DFT results

Compound; Space group; System; Functional; Result
rhombohedral CoPdSi4; R-3m; uniaxially strained by -2% along [0001]; AM05; average volume per atom 14 A^3/atom
M'-YTaO4; P2/c; -; PBE; electron band mass 1.86 m0